Calculated properties

The (11-20) surface of VMoC (space group P3m1) (4.4 Å film) was studied in HSEsol (remark: doubtful: it includes the strain energy of another functional's geometry), where its surface formation energy equals 3.73 J m-2. The (11-20) surface of Ti4CP2N (space group P-3m1) (7.8 Å film) was studied in PBEsol, where its surface formation energy equals 2.40 J m-2. Within rev-vdW-DF2, intermetallic Ta₂Pd(1 1 0) surface (space group Fmmm) (13.8 Å thin film) (remark: doubtful: it includes the strain energy of another functional's geometry) is found to have a surface formation energy of 2.71 J m-2. intermetallic Hf₂TaRu(1 1 0) surface (space group P4/mmm) (4.5 Å thin film) was studied in PET-MAD-S 1.6 (machine-learned potential), where its surface formation energy equals 2.08 J m-2. Within PBEsol, intermetallic TaSn₂(11-20) surface (space group P6₂22) (11.6 Å thin film) is found to have a surface formation energy of 1.34 J m-2. Within PET-OMat-S (machine-learned potential), the (010) surface of V3W3Mo2 (space group Immm) (4.4 Å film) is found to have a surface formation energy of 2.81 J m-2. Within PET-OMat-S (machine-learned potential), intermetallic Nb₂Al₃(1 0 0) surface (space group C2/m) (10.4 Å thin film) is found to have a surface formation energy of 1.68 J m-2. intermetallic MnNi₅(0 1 0) surface (space group Cmmm) (5.2 Å thin film) was studied in PBEsol+SOC, where its surface formation energy equals 2.58 J m-2. The (010) surface of K2PdS2 (space group Cmc21) (17.2 Å film) was studied in r2SCAN+SOC (remark: doubtful: it includes the strain energy of another functional's geometry), where its surface formation energy equals 0.58 J m-2. Within PBEsol, intermetallic Y₂RhNiAl(1 0 0) surface (space group Imm2) (8.2 Å thin film) is found to have a surface formation energy of 1.56 J m-2. intermetallic FePt₄(1 1 0) surface (space group I4/m) (13.0 Å thin film) was studied in r²SCAN, where its surface formation energy equals 2.21 J m-2. Within r²SCAN, the (1 0 0) facet of EuRh₂Ge₂ (europium rhodium germanide) (space group I4/mmm) (8.2 Å thin film) is found to have a surface formation energy of 1.51 J m-2. intermetallic Ti₂NbPd₈(0 0 1) surface (space group C2/m) (18.0 Å thin film) was studied in HSE06 (remark: doubtful: it includes the strain energy of another functional's geometry), where its surface formation energy equals 1.84 J m-2. Within vdW-DF-C09, the (1 1 0) facet of BaAgInP₂ (barium silver indium phosphide) (space group C2/m) (8.1 Å thin film) (remark: doubtful: it includes the strain energy of another functional's geometry) is found to have a surface formation energy of 0.75 J m-2. Within PET-OMat-S (machine-learned potential), the (1 1 0) facet of RhZnSb (rhodium zinc antimonide) (space group F-43m) (17.1 Å thin film) is found to have a surface formation energy of 0.81 J m-2. Within PBEsol, intermetallic Mg₂In₅Bi(1 0 0) surface (space group Pbam) (13.6 Å thin film) (remark: doubtful: the cells may differ in a second way, such as a distortion that only some of them made, so their differences needn't come from the stated change) is found to have a surface formation energy of 0.53 J m-2.